Calculated properties

compound	system	theory	remark	result
amorphous hafnium-silicon-nitrogen-oxygen (18.2 at.% Hf, 18.2 at.% Si, 18.2 at.% N and 45.5 at.% O)	-	r2SCAN+rVV10	a learned potential made the glass	average Born effective charge of Hf 4.63 e; average Born effective charge of N -2.60 e; average Born effective charge of O -2.16 e; average Born effective charge of Si 3.41 e
amorphous calcium-zirconium-lanthanum (70 at.% Ca, 20 at.% Zr and 10 at.% La)	-	r2SCAN	a learned potential made the glass; the alloy has partly unmixed; some cells are partly ordered	electrical resistivity at 300 K from the Kubo-Greenwood formula 135 μΩ·cm
amorphous Si0.58B0.42Ox	-	r2SCAN+rVV10	a learned potential made the glass; the cells have voids; this method failed its lab check; its conductivities tend to be low	κAF at 600 K 0.942 W/m·K
amorphous Ge–Sb–Se (35 at.% Ge, 8 at.% Sb and 57 at.% Se)	-	r2SCAN+rVV10	a learned potential made the glass	mass density ρm 4.65 g cm⁻³
amorphous Si0.5Ta0.5Ox	-	r2SCAN+rVV10	a learned potential made the glass	specific heat capacity in the harmonic approximation at 500 K 0.479 J/g·K; specific heat capacity in the harmonic approximation at 600 K 0.504 J/g·K
amorphous Al0.59Y0.35Si0.06Ox	-	a learned potential	-	dens. 3.784 g cm⁻³; number density n 78.748 atoms/nm³; mean cation coordination number 5.100
amorphous Ge–Te–Se (18 at.% Ge, 72 at.% Te and 10 at.% Se)	-	r2SCAN+rVV10	a learned potential made the glass	specific heat capacity in the harmonic approximation at 500 K 0.219 J/g·K; specific heat capacity in the harmonic approximation at 600 K 0.219 J/g·K
amorphous Si-Ca-O-N (cation ratio Si:Ca = 57:43, N/(N+O) = 0.31)	-	r2SCAN+rVV10	a learned potential made the glass	mass density ρm 2.89 g cm⁻³
amorphous Ge15Sb12Se47Te26	-	r2SCAN+rVV10	a learned potential made the glass; this method failed its lab check; its conductivities tend to be low	κAF at 100 K 0.124 W/m·K; κAF at 150 K 0.129 W/m·K; κAF at 200 K 0.132 W/m·K; κAF at 250 K 0.133 W/m·K; κAF at 400 K 0.134 W/m·K; κAF at 500 K 0.134 W/m·K
amorphous Ge–Si–Se (40 at.% Ge, 8 at.% Si and 52 at.% Se)	-	r2SCAN	a learned potential made the glass	static k value 15.753
amorphous Al0.45Sr0.33Hf0.22Ox	-	r2SCAN+rVV10	a learned potential made the glass	minimum thermal conductivity at 300 K (Cahill-Pohl model) 0.90 W/m·K; κ_min (Cahill-Pohl, high-T limit) 1.0 W/m·K; longitudinal acoustic velocity 5.04 km s⁻¹; shear wave velocity 2.71 km s⁻¹
amorphous Si-Ca-B-O-N (cation ratio Si:Ca:B = 86:8:6, N/(N+O) = 0.35)	-	r2SCAN+rVV10	a learned potential made the glass	high-frequency relative permittivity (ε∞) 2.82; ε_static 6.22
amorphous Hf-Al-O-N (cation ratio Hf:Al = 89:11, N/(N+O) = 0.05)	-	r2SCAN with HSE06's shift	a learned potential made the glass	calculated Tauc bandgap Eg 4.767 eV; optical constant n at 633 nm 2.095
amorphous Sb–S (33 at.% Sb and 67 at.% S)	-	r2SCAN+rVV10	a learned potential made the glass; this method failed its lab check; its conductivities tend to be low	κAF at 100 K 0.159 W/m·K; κAF at 150 K 0.179 W/m·K; κAF at 200 K 0.188 W/m·K; κAF at 250 K 0.194 W/m·K; κAF at 400 K 0.201 W/m·K; κAF at 500 K 0.202 W/m·K
amorphous C75B25 at 3.028 g/cm³	-	r2SCAN+rVV10	a learned potential made the glass; the glass is under strong stress; this method failed its lab check; its conductivities tend to be low	κAF at 300 K 2.13 W/m·K; thermal diffusivity D at T = 300 K 0.920 mm²/s
amorphous Al0.56Si0.23Ca0.21Ox	-	r2SCAN+rVV10	a learned potential made the glass	mass density ρm 2.81 g cm⁻³
amorphous Fe–Si–B (83 at.% Fe, 7 at.% Si and 10 at.% B)	-	r2SCAN	a learned potential made the glass; this method failed its lab check	lattice thermal conductivity at 300 K 0.97 W/m·K
amorphous Zr50Bi30Ti20 oxide	-	r2SCAN+rVV10	a learned potential made the glass	specific heat capacity in the harmonic approximation at 100 K 0.162 J/g·K; specific heat capacity in the harmonic approximation at 150 K 0.240 J/g·K; specific heat capacity in the harmonic approximation at 200 K 0.299 J/g·K; specific heat capacity in the harmonic approximation at 250 K 0.343 J/g·K; specific heat capacity in the harmonic approximation at 300 K 0.374 J/g·K; specific heat capacity in the harmonic approximation at 400 K 0.413 J/g·K
amorphous yttrium-oxygen (40 at.% Y and 60 at.% O)	Sc_Y, site-averaged	r2SCAN	the same calculation in HSE06 failed its lab check; a learned potential made the glass	transition level ε(+/0) measured from the VBM 0.12 eV; acceptor ionization energy (0/−) 3.94 eV
amorphous Nb0.69Al0.31Ox	-	r2SCAN+rVV10	a learned potential made the glass	dens. 3.921 g cm⁻³; modulus of elasticity in tension 75.190 GPa; mean cation coordination number 5.161; bond length (mean) 1.911 Å; energy of formation from the elements -2.924 eV per atom
amorphous SiTaYOx (Si:Ta:Y = 81:14:5)	-	a learned potential	-	dens. 2.994 g cm⁻³; number density n 64.389 atoms/nm³; mean cation coordination number 4.244
amorphous C52Si34H14 at 2.204 g/cm³	-	r2SCAN+rVV10	a learned potential made the glass	specific heat capacity in the harmonic approximation at 100 K 0.178 J/g·K; specific heat capacity in the harmonic approximation at 150 K 0.351 J/g·K; specific heat capacity in the harmonic approximation at 200 K 0.521 J/g·K; specific heat capacity in the harmonic approximation at 250 K 0.674 J/g·K; specific heat capacity in the harmonic approximation at 300 K 0.805 J/g·K; specific heat capacity in the harmonic approximation at 400 K 1.00 J/g·K
amorphous Si-Al-Ca-O-N (cation ratio Si:Al:Ca = 88:7:5, N/(N+O) = 0.51)	-	r2SCAN	a learned potential made the glass	static k value 7.231
amorphous Al0.55Si0.26P0.19Ox	-	r2SCAN+rVV10	a learned potential made the glass	specific heat capacity in the harmonic approximation at 500 K 0.984 J/g·K; specific heat capacity in the harmonic approximation at 600 K 1.04 J/g·K